We ran harmonic transition-state theory on optB88-vdW//rev-vdW-DF2 on the reaction Al(N(CH3)2)F2* → AlF2* + N(CH3)2* on Al-terminated RuAl(100) (remark: the same calculation in rev-vdW-DF2 missed its lab check on barriers) and found that its log10 of the forward rate constant in s⁻¹ (200 °C) is -0.5, its log10 of the forward rate constant in s⁻¹ (300 °C) is 1.9, its log10 of the forward rate constant in s⁻¹ (400 °C) is 3.6, its log10 of the backward rate constant in s⁻¹ (300 °C, per site at unit coverages) is 9.8 and its log10 of the reaction probability per collision from the gas (300 °C) is 0.0.

When a Mn$_{\mathrm{Mg}}$ center in magnesium oxide (MgO) (global-minimum configuration found for each charge state) is calculated with hybrid DFT (HSE06) (remark: the supercell may bias an open shell's anisotropy; not checked against measurements), the transition level above the valence band top at a hydrostatic volume change of -1.5% (+1/0) is 2.715 eV, the transition level above the valence band top at a hydrostatic volume change of +1.5% (+1/0) is 2.620 eV, the transition level above the valence band top at -2% biaxial strain in the (001) plane in the most favourable orientation (+1/0) is 2.836 eV, the transition level above the valence band top at +2% biaxial strain in the (001) plane in the most favourable orientation (+1/0) is 2.625 eV, the transition level above the valence band top at -1% strain under uniaxial stress along [110] in the most favourable orientation (+1/0) is 2.684 eV and the transition level above the valence band top at +1% strain under uniaxial stress along [110] in the most favourable orientation (+1/0) is 2.616 eV.

When a Ga atom (with a share of the trapped electrons; neighbours O at 1.86, 1.95 and 1.96 Å; H at 1.90 Å; nearest metal Ga at 2.48 Å; 1.52 Å from the defect) at an O vacancy holding one H (charge -1; as H on metal; the missing O was bonded to 3 Ga; nearest metals Ga at 1.5 Å, Ga at 1.7 Å, Ga at 2.1 Å, Ga at 3.2 Å and Ga at 3.4 Å) in amorphous Ga-Zn-O with Ga:Zn = 5:1 is calculated with LAK ΔSCF on r²SCAN geometries (remark: not checked against measurements; a learned potential made the glass; metals trap two of the electrons, and in HSE06 such forms are almost never as stable as charge +1; without the cell's charged background, about 0.2 eV higher per unit of positive charge), the core-level Ga 2p binding-energy shift (relative to its element's mean in the defect-free film) is -0.78 eV.

We ran r²SCAN+rVV10//rev-vdW-DF2 on bond scission in SiFI$_2$* yielding SiFI* + I* on hexagonal MoSi$_2$(10$\bar{1}$1) terminated by Si atoms (remark: not checked against measurements; an adsorbate has partly split; the surface itself rearranges) and found that its reaction energy (each species adsorbed separately) is -0.92 eV.